DFT results

With r2SCAN+rVV10, we obtain for KIn2AcI6 (space group R3, rhombohedral) an E_f of -1.20 eV per atom. Calculations on RuRhGaGe (space group F-43m, cubic) with r²SCAN yield an E_f of -0.43 eV per atom. With r²SCAN, we obtain for Pt3ZnB (space group C2/m, monoclinic) an E_f of -0.39 eV per atom. Calculations on V2Fe3Ru3 (space group R3m) with r²SCAN yield an E_f of -0.18 eV per atom. Calculations on C5H4ClNO2 (space group P21/c) with r2SCAN+rVV10 yield an E_f of -0.37 eV per atom. With r²SCAN, we obtain for YZrAs2 (space group R-3m) an E_f of -1.55 eV per atom. Calculations on AcPuO4(OH)2 (space group P-1, triclinic) with r2SCAN+U yield an E_f of -2.35 eV per atom. With r²SCAN, we obtain for lanthanum(III) selenate (space group C2/c, monoclinic) an E_f of -1.74 eV per atom. Experimentally, La2(SeO4)3 (phase not stated) has a formation enthalpy of -688.2 kcal/mol (298 K).